Simulation summary

compound, space group, case, method, remark, result
HfNi4Zn2Ge, P4/mmm, -, GGA-PBEsol, without LO-TO splitting, maximum zone-center phonon frequency (no LO-TO splitting) 252 1/cm
HfZnO3, Pnma, -, GGA-PBEsol, -, mean atomic volume 11.2 A^3/atom
SmAg2Ge2, I4/mmm, -, r2SCAN meta-GGA, -, magnetization M 1.14 Bohr magnetons per atom
AgNb2, P4/nmm, -, r2SCAN meta-GGA, -, electronic DOS in a window of about ±0.2 eV centered on the Fermi energy 0.763 states/eV per atom
Pb2Cd3Se5, Imm2, -, vdW-DF-cx, doubtful: it relaxed to a cell whose proportions differ from the given one's by over 8%, mean atomic volume 31.3 A^3/atom
Ni2ScSi3, I4/mmm, -, WC, -, electronic DOS in a window of about ±0.4 eV centered on the Fermi energy 0.480 states/eV per atom
Ni5EuAsP2, Cmcm, -, PBE+U, -, lattice constant a 3.667 Å; cell length b 11.85 Å; cell parameter along the c axis 11.63 Å
CaTiCl6, R-3m, -, WC, doubtful: it relaxed to a cell whose proportions differ from the given one's by over 8%, calculated smallest direct gap 2.046 eV
SnBa3O5, P-43m, in the Ba3GeO5 lattice, PBEsol+U, -, calculated smallest direct gap 1.389 eV
YZr8, P6/mmm, -, GGA-PBEsol, -, mean atomic volume 23.0 A^3/atom
IrFe4Ti, F-43m, uniaxial strain ∥ [001]: -2.4%, GGA-PBEsol, -, electronic DOS in a window of about ±0.2 eV centered on the Fermi energy 1.198 states/eV per atom; spin polarization near E_F -10.20 %; max. atomic spin moment m_s 1.663 μ_B; orbital contribution to the magnetic moment of the most magnetic element 0.078 μ_B; E_strained − E_unstrained 5.346 meV/atom; uniaxial stress (tension positive) -5.847 GPa
Ni4ZrHf2Si4, Immm, uniaxial strain ∥ [001]: +1%, HSE06 hybrid DFT, -, electronic DOS in a window of about ±0.4 eV centered on the Fermi energy 0.245 states/eV per atom; E_strained − E_unstrained 1.502 meV/atom; uniaxial stress (tension positive) 3.191 GPa